r2SCAN+D3(BJ) gives Sc₂AsO (R-3m) an electronic density of states near the Fermi level (within about 0.4 eV) of 0.367 states/eV per atom.
DFT-HSE06 gives a (100) film of Pt4In (about 9 Å thick ({310} on the underlying cubic axes), with Ir for the outermost Pt) a WF of 4.86 eV.
MACE-MPA-0 (machine-learned potential) predicts that Mn₃Ga₂Al (P2/m) (remark: doubtful: it relaxed to a cell whose proportions differ from the given one's by over 8%) has a volume of 13.6 Å³ per atom.
DFT-PBEsol gives Au3Ag2In4 (P3m1) a volume of 22.1 Å³ per atom.
DFT-r2SCAN predicts that Al substituting for Nb in D022 NbPd3 (I4/mmm) (1 in 9) has an a-axis lattice constant of 3.906 Å, a c-axis lattice parameter of 7.968 Å, an average distance from the dopant site to its 12 nearest neighbors of 2.780 Å and a relative change in mean atomic volume of -0.477 %.
r2SCAN+rVV10 gives a Fe-on-Cu substitution (4-fold site) in Sr₃Cu₉Al₂ (C2/m) (1 out of 18) (remark: doubtful) a total spin magnetic moment of the cell of 2.186 Bohr magnetons.
DFT-HSE06 predicts that MgZn₆O₇ (R3m) has an enthalpy of formation of -1.70 eV atom⁻¹.
DFT-PBEsol predicts that BeHg4Se3S2 (Imm2) has a volume of 24.7 Å³ per atom.
MACE-MPA-0 (machine-learned potential) gives Ru₂Ir₂Co₅Pt (C2/m) a VRH shear modulus G of 137.6 GPa, an aggregate Young's modulus Y (VRH) of 349.3 GPa, a Poisson's ratio (Hill) of 0.269, a polycrystalline longitudinal sound velocity of 5.628 km s⁻¹, a polycrystalline transverse sound velocity of 3.162 km s⁻¹ and a θD from the mean sound velocity of 445.6 K.
DFT-PBEsol predicts that a Hf-on-In substitution in InGaB₂P₄ (Amm2) (1 out of 4) has a substitution energy E_sub of -0.50 eV.
TM predicts that NaTlCl₄ (I4₁/a) has a volume of 25.6 Å³ per atom.
DFT-PBEsol predicts that a W-on-Nb substitution in NbGe₂ (P3₂12) (1 out of 9) has an electronic density of states near the Fermi level (within about 0.4 eV) of 0.358 states/eV per atom.
BEEF-vdW predicts that a Ni-on-Pd substitution (site 2 of 3) in Ba₂Pd₄SnSb₃ (C222) (1 out of 12) (remark: doubtful: it includes the strain energy of another functional's geometry) has a substitution energy E_sub of 0.64 eV.
MS0 gives a Bi-on-Hf substitution in Hf₂Ge (I4/mcm) (1 out of 16) (remark: doubtful: it includes the strain energy of another functional's geometry) a substitution energy E_sub of 2.29 eV.
DFT (LDA) gives SrCaSn₂Te₄ (P2/m) a calculated band gap Eg of 1.14 eV.
DFT-r2SCAN predicts that a W-on-Sc substitution in ScPtGa (P-62m) (dopant: W, 16.7%) has an a-axis lattice constant of 7.206 Å, a c-axis lattice parameter of 3.388 Å, an average distance from the dopant site to its 11 nearest neighbors of 2.855 Å and a relative change in mean atomic volume of -1.996 %.